1. Al4 Fe1 Ir3 (P4/mmm, #123), recoil-free γ-ray resonance absorption by iron-57: r2SCAN isomer shift against α-iron (Fe) 0.27 mm/s, quadrupole splitting (Fe) 0.34 mm/s, field gradient Vzz (Fe) 2.07 ×10²¹ V/m², field gradient's asymmetry (Fe) 0.00
2. C11H11ClFeSi (Cc), 57Fe Mössbauer spectrum: r²SCAN+rVV10 isomer shift against α-iron (Fe) 0.39 mm/s, quadrupole splitting (Fe) 1.62 mm/s, field gradient Vzz (Fe) 9.72 ×10²¹ V/m², field gradient's asymmetry (Fe) 0.16
3. Fe1 Sb1 Te1 (P2₁/c, #14), recoil-free γ-ray resonance absorption by iron-57: r2SCAN isomer shift against α-iron (Fe) 0.43 mm/s, quadrupole splitting (Fe) 0.70 mm/s, field gradient Vzz (Fe) 3.98 ×10²¹ V/m², field gradient's asymmetry (Fe) 0.56
4. Ca2 Fe1 H6 (Fm3̄m, #225), recoil-free γ-ray resonance absorption by iron-57: r2SCAN isomer shift against α-iron (Fe) 0.00 mm/s, quadrupole splitting (Fe) 0.00 mm/s
5. C₉H₁₆BF₄FeN₅O₃ (Cc, #9), recoil-free γ-ray resonance absorption by iron-57: r²SCAN+rVV10 isomer shift against α-iron (Fe) -0.24 mm/s, quadrupole splitting (Fe) -0.22 mm/s, field gradient Vzz (Fe) -1.24 ×10²¹ V/m², field gradient's asymmetry (Fe) 0.66
6. C₂₇H₂₄FeN₂ (P1, #1), recoil-free γ-ray resonance absorption by iron-57: r²SCAN+rVV10 isomer shift against α-iron (Fe) 0.40 mm/s, quadrupole splitting (Fe) 1.91 mm/s, field gradient Vzz (Fe) 11.5 ×10²¹ V/m², field gradient's asymmetry (Fe) 0.02
7. Br4 Fe1 Hg1 (P4̄2c, #112), recoil-free γ-ray resonance absorption by iron-57: r²SCAN+rVV10 isomer shift against α-iron (Fe) 0.75 mm/s, quadrupole splitting (Fe) 3.07 mm/s, field gradient Vzz (Fe) 16.3 ×10²¹ V/m², field gradient's asymmetry (Fe) 0.93, spin moment in atomic sphere (Fe) 3.48 μB
8. Fe1 Ir2 Rh1 (P4/mmm, #123), recoil-free γ-ray resonance absorption by iron-57: r2SCAN isomer shift against α-iron (Fe) 0.08 mm/s, quadrupole splitting (Fe) -0.29 mm/s, field gradient Vzz (Fe) -1.76 ×10²¹ V/m², field gradient's asymmetry (Fe) 0.00, spin moment in atomic sphere (Fe) 3.03 μB
9. Fe1 Gd1 Ge1 O5 (Pbam, #55), recoil-free γ-ray resonance absorption by iron-57: r2SCAN isomer shift against α-iron (Fe) 0.46 mm/s, quadrupole splitting (Fe) 0.43 mm/s, field gradient Vzz (Fe) 2.56 ×10²¹ V/m², field gradient's asymmetry (Fe) 0.21, spin moment in atomic sphere (Fe) 3.90 μB
10. C₂₂H₃₀FeO₄ (P1̄, #2), recoil-free γ-ray resonance absorption by iron-57: r²SCAN+rVV10 isomer shift against α-iron (Fe) 0.42 mm/s, quadrupole splitting (Fe) 2.05 mm/s, field gradient Vzz (Fe) 12.3 ×10²¹ V/m², field gradient's asymmetry (Fe) 0.02
11. C12H9Cl5FeN3P3 (P21/m), 57Fe Mössbauer spectrum: r²SCAN+rVV10 isomer shift against α-iron (Fe) 0.40 mm/s, quadrupole splitting (Fe) 1.80 mm/s, field gradient Vzz (Fe) 10.6 ×10²¹ V/m², field gradient's asymmetry (Fe) 0.31
12. Cl8 Fe2 Pt1 (C2/m, #12), recoil-free γ-ray resonance absorption by iron-57: r²SCAN+rVV10 isomer shift against α-iron (Fe) 0.32 mm/s, quadrupole splitting (Fe) 1.49 mm/s, field gradient Vzz (Fe) 8.11 ×10²¹ V/m², field gradient's asymmetry (Fe) 0.81, spin moment in atomic sphere (Fe) 3.73 μB